Simulation summary

Task: estimate the r²SCAN result for NdCo3Si2 [P6/mmm].
Answer: enthalpy of formation -0.51 eV/atom

Task: estimate the HSE06 result for monoclinic Ta18GdLi17CO35 [No. 8].
Answer: computed Eg 2.27 eV

Task: estimate the r²SCAN result for orthorhombic Hg5Pd3La2(101) surface [No. 72].
Answer: surface energy σ 0.78 J m-2

Q: What does r²SCAN give for trigonal NbHf5C6 [No. 151]?
A: The theoretical density is 11.95 g/cc, the energy relative to competing phases is -4 meV atom⁻¹, the cohesive energy is 8.02 eV/atom and the N(EF) is 0.17 per eV per atom.

Task: estimate the r²SCAN result for orthorhombic NiCoNbTiSi2(130) surface [No. 26] (NSP calculation).
Answer: workfunction 4.38 eV

Task: estimate the r2SCAN+rVV10 result for orthorhombic GaIn5Pt3Cs(001) surface [No. 59].
Answer: surface energy σ 0.12 J m-2

Task: estimate the r²SCAN result for rhombohedral ZrUC2(10-14) surface [No. 166] (remark: on (10−14), with the saddle 0.16 eV below the gas).
Answer: dissociative adsorption barrier of gas-phase NH3 (r2SCAN) 0.00 eV

Task: estimate the HSEsol result for Mg4Cd4Zn7GeSe16 [I-4].
Answer: cell volume per atom 25.0 A^3/atom

Task: estimate the r2SCAN+rVV10 result for monoclinic ordered Cs0.5Rb0.5Ni6In7 [No. 10].
Answer: elongation of the equilibrium crystal habit 1.01, flatness of the Wulff construction 9.03, fraction of the Wulff shape covered by the predominant {hkl} family 83 %, Wulff-shape surface energy Σγ_hkl A_hkl/ΣA_hkl 0.30 J m-2 and Wulff shape sphericity Ψ 0.46

Q: What does r²SCAN give for tetragonal Al4Ag8Y(310) surface [No. 139]?
A: The surface energy σ is 1.23 J m-2.

Q: What does r²SCAN give for hexagonal PrCsS2 [No. 194] (temperature: 300, carriers: electrons, doping: 19) (remark: 4f levels left out)?
A: The best-to-worst-axis S²σ ratio at room temperature from AMSET, at the electron concentration that maximizes the best-axis S²σ is 1.3, the peak n-type ZT at room temperature with an assumed lattice thermal conductivity is 0.39, the electron DP constant is 3.6 eV, the optical dielectric constant (AMSET input) is 4.6 and the static dielectric constant εs (AMSET input) is 12.6.

Task: estimate the r²SCAN result for rhombohedral Ba3P2Te6(01-12) surface [No. 167].
Answer: surface energy σ 0.23 J m-2